With r2SCAN meta-GGA, we obtain for the hydrogen interstitial in monoclinic ordered Hf₀.₅Zr₀.₅O₂ (space group Pc) (an ordered alloy, in its lowest form at each charge) (remark: not checked against measurements) a lowest of the three principal elastic dipole components, charge -1, Fermi level pinned to the VBM (positive = lattice dilation) of -2.0 eV, an elastic dipole tensor, middle principal component, q = -1, E_F at VBM, positive if the defect expands the lattice of 5.9 eV and a largest eigenvalue of the defect force-dipole tensor at charge -1, with the Fermi level at the valence band edge (positive when the defect expands the lattice) of 9.1 eV.
Calculations on a complex of the oxygen interstitial and substitutional oxygen on the carbon site in 4H-SiC (in its lowest form at each charge) with r2SCAN meta-GGA (remark: not checked against measurements) yield a P_min (q = 0), lowest principal value of the elastic dipole tensor P_ij (P > 0 for expansion) of 6.8 eV, an intermediate eigenvalue of the elastic dipole tensor in charge state 0 (positive for lattice expansion) of 10.1 eV and an elastic dipole tensor, max. principal value (q = 0, > 0 for expansion) of 25.5 eV.
With HSE06 hybrid DFT, we obtain for substitutional phosphorus on the indium site in bixbyite In₂O₃ (space group Ia3̄) (in its lowest form at each charge) (remark: not checked against measurements) a lowest of the three principal elastic dipole components, charge +2, Fermi level pinned to the VBM (positive = lattice dilation) of -6.0 eV, an elastic dipole tensor, middle principal component, q = +2, E_F at VBM, positive if the defect expands the lattice of -4.9 eV and a largest eigenvalue of the defect force-dipole tensor at charge +2, with the Fermi level at the valence band edge (positive when the defect expands the lattice) of 3.0 eV.
With r2SCAN meta-GGA, we obtain for the silver interstitial in beta-Si₃N₄ (in its lowest form at each charge) (remark: the supercell may bias an open shell's anisotropy; not checked against measurements) a P_min (q = 0), lowest principal value of the elastic dipole tensor P_ij (P > 0 for expansion) of 4.0 eV, an intermediate eigenvalue of the elastic dipole tensor in charge state 0 (positive for lattice expansion) of 9.9 eV and an elastic dipole tensor, max. principal value (q = 0, > 0 for expansion) of 9.9 eV.
Calculations on a complex of a gallium vacancy and substitutional zirconium on the gallium site in GaAs (in the lowest form on its migration path) with r2SCAN meta-GGA (remark: a rival form or path lies close; this method missed its lab check) yield a lowest of the three principal elastic dipole components, charge -2, Fermi level pinned to the VBM (positive = lattice dilation) of -7.0 eV, an elastic dipole tensor, middle principal component, q = -2, E_F at VBM, positive if the defect expands the lattice of -3.4 eV and a largest eigenvalue of the defect force-dipole tensor at charge -2, with the Fermi level at the valence band edge (positive when the defect expands the lattice) of -1.4 eV.
With DD-r2SCAN, we obtain for Ni on Ga's site in beta-Ga2O3 (space group C2/m) (in its lowest form at each charge) (remark: the supercell may bias an open shell's anisotropy; not checked against measurements) a P_min (q = 0), lowest principal value of the elastic dipole tensor P_ij (P > 0 for expansion) of -4.7 eV, an intermediate eigenvalue of the elastic dipole tensor in charge state 0 (positive for lattice expansion) of -3.5 eV and an elastic dipole tensor, max. principal value (q = 0, > 0 for expansion) of 0.9 eV.
With r2SCAN meta-GGA, we obtain for a complex of a silicon vacancy and substitutional arsenic on the silicon site in C54-TiSi₂ (in the lowest form on its migration path) (remark: a rival form or path lies close; not checked against measurements) a lowest eigenvalue of the elastic dipole tensor (positive for lattice expansion) of -0.8 eV, a second-largest principal component of the elastic dipole tensor (positive if the defect expands the lattice) of 1.4 eV and a highest principal component of the elastic dipole tensor, P_max (positive for expansion of the host) of 3.4 eV.
Calculations on a complex of the hydrogen interstitial and substitutional nitrogen on the oxygen site in monoclinic HfO₂ (in its lowest form at each charge) with r2SCAN meta-GGA (remark: the pair may not be bound; not checked against measurements) yield a lowest of the three principal elastic dipole components, charge -2, Fermi level pinned to the VBM (positive = lattice dilation) of 0.8 eV, an elastic dipole tensor, middle principal component, q = -2, E_F at VBM, positive if the defect expands the lattice of 5.6 eV and a largest eigenvalue of the defect force-dipole tensor at charge -2, with the Fermi level at the valence band edge (positive when the defect expands the lattice) of 15.2 eV.
Calculations on substitutional molybdenum on the aluminum site in AlN (in its lowest form at each charge) with r2SCAN meta-GGA (remark: the spin is unsure; not checked against measurements) yield a P_min (q = 0), lowest principal value of the elastic dipole tensor P_ij (P > 0 for expansion) of 2.5 eV, an intermediate eigenvalue of the elastic dipole tensor in charge state 0 (positive for lattice expansion) of 9.3 eV and an elastic dipole tensor, max. principal value (q = 0, > 0 for expansion) of 11.3 eV.
With DD-r2SCAN, we obtain for a complex of the oxygen self-interstitial and substitutional hafnium on the indium site in monoclinic ZnGaInO₄ (space group P2/m) (with its cations ordered, in its lowest form at each charge) (remark: the supercell may bias an open shell's anisotropy; not checked against measurements) a lowest of the three principal elastic dipole components, charge +2, Fermi level pinned to the VBM (positive = lattice dilation) of 4.3 eV, an elastic dipole tensor, middle principal component, q = +2, E_F at VBM, positive if the defect expands the lattice of 12.4 eV and a largest eigenvalue of the defect force-dipole tensor at charge +2, with the Fermi level at the valence band edge (positive when the defect expands the lattice) of 27.9 eV.
Calculations on substitutional chromium on the aluminum site in L12 ScAl₃ with DFT (PBEsol) (remark: not checked against measurements) yield a lowest eigenvalue of the elastic dipole tensor (positive for lattice expansion) of -0.2 eV, a second-largest principal component of the elastic dipole tensor (positive if the defect expands the lattice) of -0.2 eV and a highest principal component of the elastic dipole tensor, P_max (positive for expansion of the host) of 0.4 eV.
With DD-r2SCAN, we obtain for substitutional gold on the gallium site in GaN (in its lowest form at each charge) (remark: not checked against measurements) a lowest of the three principal elastic dipole components, charge -1, Fermi level pinned to the VBM (positive = lattice dilation) of 9.9 eV, an elastic dipole tensor, middle principal component, q = -1, E_F at VBM, positive if the defect expands the lattice of 11.9 eV and a largest eigenvalue of the defect force-dipole tensor at charge -1, with the Fermi level at the valence band edge (positive when the defect expands the lattice) of 11.9 eV.
With DD-r2SCAN, we obtain for substitutional manganese on the yttrium site in bixbyite Y₂O₃ (in its lowest form at each charge) (remark: the supercell may bias an open shell's anisotropy; not checked against measurements) a lowest of the three principal elastic dipole components, charge +1, Fermi level pinned to the VBM (positive = lattice dilation) of -19.2 eV, an elastic dipole tensor, middle principal component, q = +1, E_F at VBM, positive if the defect expands the lattice of -19.2 eV and a largest eigenvalue of the defect force-dipole tensor at charge +1, with the Fermi level at the valence band edge (positive when the defect expands the lattice) of -15.3 eV.
With DFT (PBEsol), we obtain for a vacancy of Ti in alpha-Ti (space group P63/mmc) (in the lowest form on its migration path) (remark: this method missed its lab check) a lowest eigenvalue of the elastic dipole tensor (positive for lattice expansion) of -6.4 eV, a second-largest principal component of the elastic dipole tensor (positive if the defect expands the lattice) of -4.4 eV and a highest principal component of the elastic dipole tensor, P_max (positive for expansion of the host) of -4.4 eV.
Calculations on B on Si's site next to interstitial Cu in α-quartz SiO2 (space group P3221) (in its lowest form at each charge) with HSE06 hybrid DFT (remark: the supercell may bias an open shell's anisotropy; not checked against measurements) yield a lowest of the three principal elastic dipole components, charge +1, Fermi level pinned to the VBM (positive = lattice dilation) of -5.5 eV, an elastic dipole tensor, middle principal component, q = +1, E_F at VBM, positive if the defect expands the lattice of -3.2 eV and a largest eigenvalue of the defect force-dipole tensor at charge +1, with the Fermi level at the valence band edge (positive when the defect expands the lattice) of 1.6 eV.
Calculations on a substitutional silicon dopant in hcp Co with RPBE (remark: this method missed its lab check) yield a lowest eigenvalue of the elastic dipole tensor (positive for lattice expansion) of -1.0 eV, a second-largest principal component of the elastic dipole tensor (positive if the defect expands the lattice) of -1.0 eV and a highest principal component of the elastic dipole tensor, P_max (positive for expansion of the host) of -0.9 eV.
Calculations on a boron–arsenic divacancy in zinc-blende BAs (in its lowest form at each charge) with HSE06 hybrid DFT (remark: not checked against measurements) yield a P_min (q = 0), lowest principal value of the elastic dipole tensor P_ij (P > 0 for expansion) of -8.3 eV, an intermediate eigenvalue of the elastic dipole tensor in charge state 0 (positive for lattice expansion) of -8.3 eV and an elastic dipole tensor, max. principal value (q = 0, > 0 for expansion) of 1.9 eV.
With r2SCAN meta-GGA, we obtain for a complex of a carbon vacancy and substitutional nitrogen on the carbon site in cubic TiC (in the lowest form on its migration path) (remark: a rival form or path lies close; not checked against measurements) a lowest eigenvalue of the elastic dipole tensor (positive for lattice expansion) of -1.4 eV, a second-largest principal component of the elastic dipole tensor (positive if the defect expands the lattice) of -1.2 eV and a highest principal component of the elastic dipole tensor, P_max (positive for expansion of the host) of -1.2 eV.
Calculations on a complex of a silicon vacancy and substitutional germanium on the silicon site in MnP-type NiSi (space group Pnma) (in the lowest form on its migration path) with RPBE (remark: a rival form or path lies close; not checked against measurements) yield a lowest eigenvalue of the elastic dipole tensor (positive for lattice expansion) of -5.9 eV, a second-largest principal component of the elastic dipole tensor (positive if the defect expands the lattice) of -2.9 eV and a highest principal component of the elastic dipole tensor, P_max (positive for expansion of the host) of 2.9 eV.
Calculations on a vacancy of Al next to a vacancy of O in rhombohedral LaAlO3 (space group R-3c) (in its lowest form at each charge) with r2SCAN meta-GGA (remark: rough, as the host's stress is far from linear; the supercell may bias an open shell's anisotropy; not checked against measurements) yield a lowest of the three principal elastic dipole components, charge -2, Fermi level pinned to the VBM (positive = lattice dilation) of 1.1 eV, an elastic dipole tensor, middle principal component, q = -2, E_F at VBM, positive if the defect expands the lattice of 7.9 eV and a largest eigenvalue of the defect force-dipole tensor at charge -2, with the Fermi level at the valence band edge (positive when the defect expands the lattice) of 8.2 eV.
With DFT (PBEsol), we obtain for interstitial H in rutile SnO2 (space group P42/mnm) (in the lowest form on its migration path) (remark: not checked against measurements) a lowest of the three principal elastic dipole components, charge +1, Fermi level pinned to the VBM (positive = lattice dilation) of -3.1 eV, an elastic dipole tensor, middle principal component, q = +1, E_F at VBM, positive if the defect expands the lattice of 2.6 eV and a largest eigenvalue of the defect force-dipole tensor at charge +1, with the Fermi level at the valence band edge (positive when the defect expands the lattice) of 7.1 eV.
Calculations on the hydrogen interstitial in bcc Ta (in the lowest form on its migration path) with RPBE (remark: the same calculation in PBEsol missed its lab check) yield a lowest eigenvalue of the elastic dipole tensor (positive for lattice expansion) of 3.1 eV, a second-largest principal component of the elastic dipole tensor (positive if the defect expands the lattice) of 3.1 eV and a highest principal component of the elastic dipole tensor, P_max (positive for expansion of the host) of 3.5 eV.
Calculations on substitutional indium on the cobalt site in B20 CoSi with r2SCAN meta-GGA (remark: not checked against measurements) yield a lowest eigenvalue of the elastic dipole tensor (positive for lattice expansion) of 20.1 eV, a second-largest principal component of the elastic dipole tensor (positive if the defect expands the lattice) of 20.1 eV and a highest principal component of the elastic dipole tensor, P_max (positive for expansion of the host) of 25.5 eV.
With DFT (PBEsol), we obtain for the arsenic–vacancy pair (E center) in Si (in the lowest form on its migration path) (remark: a rival form or path lies close; the same calculation in r2SCAN missed its lab check) a P_min (q = 0), lowest principal value of the elastic dipole tensor P_ij (P > 0 for expansion) of -22.8 eV, an intermediate eigenvalue of the elastic dipole tensor in charge state 0 (positive for lattice expansion) of -9.3 eV and an elastic dipole tensor, max. principal value (q = 0, > 0 for expansion) of -2.1 eV.
Calculations on substitutional oxygen on the arsenic site in AlAs (in its lowest form at each charge) with r2SCAN meta-GGA (remark: not checked against measurements) yield a P_min (q = 0), lowest principal value of the elastic dipole tensor P_ij (P > 0 for expansion) of -14.8 eV, an intermediate eigenvalue of the elastic dipole tensor in charge state 0 (positive for lattice expansion) of -14.8 eV and an elastic dipole tensor, max. principal value (q = 0, > 0 for expansion) of -1.3 eV.
With HSE06 hybrid DFT, we obtain for substitutional fluorine on the oxygen site in zircon (ZrSiO₄) (in its lowest form at each charge) (remark: not checked against measurements) a lowest of the three principal elastic dipole components, charge +1, Fermi level pinned to the VBM (positive = lattice dilation) of -1.3 eV, an elastic dipole tensor, middle principal component, q = +1, E_F at VBM, positive if the defect expands the lattice of 1.5 eV and a largest eigenvalue of the defect force-dipole tensor at charge +1, with the Fermi level at the valence band edge (positive when the defect expands the lattice) of 5.0 eV.
Calculations on a complex of substitutional silicon on the zirconium site and substitutional fluorine on the oxygen site in baddeleyite (ZrO₂) (in its lowest form at each charge) with r2SCAN meta-GGA (remark: not checked against measurements) yield a lowest of the three principal elastic dipole components, charge +1, Fermi level pinned to the VBM (positive = lattice dilation) of -11.0 eV, an elastic dipole tensor, middle principal component, q = +1, E_F at VBM, positive if the defect expands the lattice of -9.4 eV and a largest eigenvalue of the defect force-dipole tensor at charge +1, with the Fermi level at the valence band edge (positive when the defect expands the lattice) of 5.0 eV.
Calculations on a complex of a gallium vacancy and substitutional germanium on the gallium site in GaP (in the lowest form on its migration path) with HSE06 hybrid DFT (remark: not checked against measurements) yield a lowest of the three principal elastic dipole components, charge -2, Fermi level pinned to the VBM (positive = lattice dilation) of -7.8 eV, an elastic dipole tensor, middle principal component, q = -2, E_F at VBM, positive if the defect expands the lattice of -7.5 eV and a largest eigenvalue of the defect force-dipole tensor at charge -2, with the Fermi level at the valence band edge (positive when the defect expands the lattice) of -6.9 eV.
Calculations on a complex of an indium vacancy and substitutional gallium on the indium site in InP (in the lowest form on its migration path) with HSE06 hybrid DFT (remark: the same calculation in r2SCAN missed its lab check) yield a lowest of the three principal elastic dipole components, charge -3, Fermi level pinned to the VBM (positive = lattice dilation) of -13.4 eV, an elastic dipole tensor, middle principal component, q = -3, E_F at VBM, positive if the defect expands the lattice of -12.9 eV and a largest eigenvalue of the defect force-dipole tensor at charge -3, with the Fermi level at the valence band edge (positive when the defect expands the lattice) of -11.8 eV.
Calculations on Ru on Cu's site in theta-CuAl2 (space group I4/mcm) with RPBE (remark: not checked against measurements) yield a lowest eigenvalue of the elastic dipole tensor (positive for lattice expansion) of 1.3 eV, a second-largest principal component of the elastic dipole tensor (positive if the defect expands the lattice) of 1.9 eV and a highest principal component of the elastic dipole tensor, P_max (positive for expansion of the host) of 1.9 eV.
Calculations on a complex of a substitutional magnesium dopant and a substitutional arsenic dopant in cubic diamond (C) (in its lowest form at each charge) with HSE06 hybrid DFT yield a lowest of the three principal elastic dipole components, charge +1, Fermi level pinned to the VBM (positive = lattice dilation) of 16.1 eV, an elastic dipole tensor, middle principal component, q = +1, E_F at VBM, positive if the defect expands the lattice of 66.8 eV and a largest eigenvalue of the defect force-dipole tensor at charge +1, with the Fermi level at the valence band edge (positive when the defect expands the lattice) of 66.8 eV.
With HSE06 hybrid DFT, we obtain for interstitial F next to interstitial O in diamond-cubic Ge (space group Fd-3m) (in its lowest form at each charge) a lowest of the three principal elastic dipole components, charge +1, Fermi level pinned to the VBM (positive = lattice dilation) of 7.5 eV, an elastic dipole tensor, middle principal component, q = +1, E_F at VBM, positive if the defect expands the lattice of 12.2 eV and a largest eigenvalue of the defect force-dipole tensor at charge +1, with the Fermi level at the valence band edge (positive when the defect expands the lattice) of 15.3 eV.